Compound & Case & Theory & Remark & Vibrational frequency in the harmonic approximation [1/cm] \\
\hline
Q³ α-cristobalite SiO$_2$(101) surface (4.9 SiOH nm⁻²) & band of the rock of CH2 bonded to C and N (mixed with the rock of CH3 bonded to C; the higher in wavenumber of 2 such; one mode per cell) at the reacting site after the step O-SiMe3* + SiH2(NEt2)2 → O-SiH2(NEt2)* + SiMe3(NEt2) (earlier: SiMe3(NMe2) binds at O-H and loses NMe2 as HNMe2), 1.6 nm² supercell & rev-vdW-DF2 & such values missed their lab check in r2SCAN+rVV10; the product may have lower forms & 1182 \\